Computed values

Within PET-MAD-S 1.6 (machine-learned potential), monoclinic In4HgSeTe2 (P2/m, No. 10) (remark: without LO-TO splitting) is found to have a top optical phonon of 118 cm-1.
Within PET-OMat-S (machine-learned potential), trigonal In3NAs2 (P3m1, No. 156) is found to have a lowest optical phonon at the zone centre (negative if imaginary) of 33.88 cm⁻¹.
trigonal YAl2Ge2 (P-3m1, No. 164) was studied in PBEsol, where its energy of formation equals -0.5 eV/atom.
Within r2SCAN+rVV10, orthorhombic Ca2NiPtGa (Imm2, No. 44) (under 3 GPa) is found to have a density of states within about 0.2 eV of the Fermi level of 0.466 states/eV per atom.